Simulation summary

crystal, symmetry, method, computed bandgap energy [eV]
Mn4P2O9, Pnma, HSE06, 3.11